| crystal | space group | functional | conduction-band effective mass [m₀] |
|---|---|---|---|
| MgCdGa4O8 | F-43m | rSCAN | 0.25 |